Calculated properties

Compound  Space group  System  measured  Functional  Remark  Result
PdSnF6  R-3  -0.75% biaxial strain in the (0001) plane  -  PET-MAD-S 1.6 (machine-learned potential)  without LO-TO splitting  highest optical phonon frequency at Γ 529 cm^-1
Nb2AsP  Pc  -  -  GGA-PBEsol  -  formation enthalpy -0.92 eV atom⁻¹
Ca3InN  Pm-3m  -  -  GGA-PBEsol  doubtful: two programs disagree under PBEsol  intrinsic resistivity at 300 K 31.0 uOhm cm
AgGeSiAsP2  P1  -  -  GGA-PBEsol  -  formation enthalpy -0.02 eV atom⁻¹
GaAlP2  I-42d  -  -  PBEsol on HSE06 bands + spin-orbit coupling  doubtful  hole mobility μh at room temperature (averaged over directions) 151.1 cm2/V·s; basal-plane hole mobility at room temperature 150.8 cm2/V·s; hole mobility along the c axis at room temperature 151.8 cm2/V·s
AuInPd2  P4/mmm  -  -  MS2  -  calculated Eg 0.00 eV
WNbAs2P2  Cm  -  -  r²SCAN  -  D(E) averaged from about 0.2 eV below to about 0.2 eV above EF 0.421 states/eV per atom
VRuCoSi3  R3m  pressure: 12 GPa  -  GGA-PBEsol  -  lowest ω_opt(Γ) (< 0 if imaginary) 160.4 cm^-1
MoPd4  R-3m  -1.5% biaxial strain in the (0001) plane  -  SevenNet-0 (machine-learned potential)  -  strain energy 7.283 meV atom⁻¹; mean in-plane stress σ∥ (positive = tensile) -5.266 GPa
infinite-layer CaCuO2  -  ε_[100] = +2%, uniaxial  unstrained CaCuO2 (tetragonal, P4/mmm): a = 3.85, c = 3.16 Å  r²SCAN  -  cell parameter along the c axis 3.159 Å; ρ_calc 4.800 g/cc; ⟨dNN⟩ 2.056 Å; smallest first-neighbour distance of calcium 2.470 Å; distance from calcium to the furthest atom in its first coordination sphere 2.513 Å; average lateral strain -0.530 %
KTaN2  I-42d  -  -  GGA-PBEsol  -  compression modulus 57 GPa
Pb2SiO4  I4/mmm  -  -  HISS  -  calculated lowest direct bandgap 3.461 eV; hole effective mass (harmonic mean over directions) 0.703 m_0